Calculated properties

When PbIn8O8 (lead indium oxide) (space group Fm-3m) is calculated with DFT (r2SCAN), the width of the photon-energy range with indefinite permittivity is 0.00 eV, the CIELAB chroma C*ab is 33, the CIELAB lightness is 53, the CIE a* is 30, the b* component in CIE L*a*b* color space is -14 and the minimum ħω_p over polarizations is 2.74 eV.
When the Ca-Mg-Ni compound Ca4MgNi (space group F-43m) is calculated with DFT (r2SCAN), the width of the photon-energy range with indefinite permittivity is 0.00 eV, the CIELAB chroma C*ab is 5, the CIELAB lightness is 88, the CIE a* is -1, the b* component in CIE L*a*b* color space is 4 and the minimum ħω_p over polarizations is 2.40 eV.
When the La-Pt compound LaPt (space group Cmcm) is calculated with DFT (r2SCAN), the width of the photon-energy range with indefinite permittivity is 0.00 eV, the CIELAB chroma C*ab is 5, the CIELAB lightness is 71, the CIE a* is 1, the b* component in CIE L*a*b* color space is -5 and the minimum ħω_p over polarizations is 4.58 eV.
When Ca4Sn3S5 (space group I4/mmm) is calculated with r2SCAN+rVV10, the width of the photon-energy range with indefinite permittivity is 0.55 eV, the CIELAB chroma C*ab is 3, the CIELAB lightness is 68, the CIE a* is -1, the b* component in CIE L*a*b* color space is -3 and the minimum ħω_p over polarizations is 0.04 eV.
When ordered Ta0.25Nb0.75S2 (space group P-6m2) is calculated with DFT (r2SCAN), the width of the photon-energy range with indefinite permittivity is 0.43 eV, the CIELAB chroma C*ab is 11, the CIELAB lightness is 57, the CIE a* is 1, the b* component in CIE L*a*b* color space is -11 and the minimum ħω_p over polarizations is 1.05 eV.
We ran DFT (r2SCAN) on the Ag-In-Ga compound Ag3In8Ga (space group P422) and found that its width of the photon-energy range with indefinite permittivity is 0.00 eV, its CIELAB chroma C*ab is 1, its CIELAB lightness is 94, its CIE a* is 0.00, its b* component in CIE L*a*b* color space is 1 and its minimum ħω_p over polarizations is 6.57 eV.